When Ba₂Mg₆RhZn (space group R-3m, #166) is calculated with DFT-r2SCAN, the resistivity times mean free path along worst axis is 30.2 ×10⁻¹⁶ Ω m².
We ran HSE06 + SOC on Sr₃In₅ (space group Cmcm, #63) and found that its undoped Seebeck coefficient (b, 600 K) is 7 μV/K.
When Zr2N2Se (space group P63/mmc) is calculated with HSE06 + SOC, the undoped conductivity over relaxation time (600 K) is 8.6e-05 ×10¹⁸ per Ω m s and the undoped conductivity over relaxation time (900 K) is 0.0063 ×10¹⁸ per Ω m s.
We ran DFT-r2SCAN on RhPd₂Pt (space group P4/mmm, #123) and found that its field gradient Vzz (Pd) is 0.48 ×10²¹ V/m², its field gradient's asymmetry (Pd) is 0.39, its quadrupole coupling size (Pd) is 7.59 MHz and its highest NQR line (Pd) is 2.21 MHz.
When PdAuGa (space group P-62m) is calculated with DFT-r2SCAN, the quadrupole coupling size (Au) is 133 MHz and the highest NQR line (Au) is 69.1 MHz.
We ran r2SCAN+U+rVV10 on Ni3(PO4)2·8H2O (space group C2/m) (at 300 K) and found that its heat capacity weighted anharmonic linewidth percent of frequency is 2.0.
We ran DFT-r2SCAN on K₃VO(CO₃)(O₂)₂ (space group Cm, #8) (at 300 K) and found that its four phonon percent of heat carrying phonons scattering is 15 and its tunnelling percent of conductivity is 23.
We ran r2SCAN with HSE06 band edges on N on O's site in Ca4P6O19 (space group P-1) (site 2i at 0.39 0.73 0.72, in the growth that favours it most) and found that its formation energy with Fermi level in mid gap is 0.52 eV.